Formula & Symmetry & Case & Theory & Remark & Ionization potential [eV] \\
\hline
geikielite (MgTiO3) & R-3 & (0001) surface, 9.2 Å film & BLYP & - & 5.8 \\
beta-silicon nitride & No. 176 & (0001) facet, d$_{slab}$ = 7.3 Å & RPBE & - & 5.6 \\
SnSi3 & Fmm2 & (010) surface, 19.2 Å film, hydrogen-capped & DFT (PBE) & - & 4.3 \\
reidite (zirconium silicate) & No. 88 & (001) facet, d$_{slab}$ = 5.2 Å & DFT (PBE) & - & 7.4 \\
Sc$_5$InN$_6$ & No. 12 & (100) facet, d$_{slab}$ = 9.5 Å & DFT (PBE) & - & 3.5 \\
ilmenite-type MnNiO$_3$ & No. 148 & (0001) facet, d$_{slab}$ = 4.6 Å & DFT (PBE) & not the ground state; doubtful & 5.4 \\
Sc$_2$AlN$_3$ & - & thin (10-10)-oriented layer, ~8 Å slab cut parallel to {211} of the cubic parent structure, with Y occupying the outermost Sc sites & hybrid DFT (HSE06) & - & 3.5 \\
Bi2Te2Se & - & sheet & DFT (LDA) & - & 5.7 \\